triclinic Co1 Fe9 Mn3 (P1) / r²SCAN / first-neighbor distance r(Fe–Fe) 2.42 angstrom / Fe–Co nearest-neighbor distance 2.43 angstrom / first-neighbor distance r(Mn–Mn) 2.51 angstrom
Cr3Rh2N (P4132) / r²SCAN / bulk modulus B_0 173 GPa
rhombohedral O3 Ti1 V1 (R-3) / r2SCAN+U / electron density-of-states effective mass 19 m₀ / N_c at 300 K 2e+21 cm⁻³ / separation between the lowest conduction band and the next one of the same spin 0.00 eV / effective mass of a hole (m*_h) 3.9 m₀ / hole density-of-states effective mass 3.4 m₀ / effective density of states in the valence band at 300 K 1.6e+20 cm⁻³
monoclinic Ba3 Cu2 Sb4 (C2/m) / r2SCAN+rVV10 / Fermi-level DOS projected onto Ba 5d orbitals (per eV per Ba atom) 0.009 / Fermi-level DOS projected onto Cu 3d orbitals (per eV per Cu atom) 0.003 / Fermi-level DOS projected onto Sb 5s orbitals (per eV per Sb atom) 0.001 / Fermi-level DOS projected onto Sb 5p orbitals (per eV per Sb atom) 0.010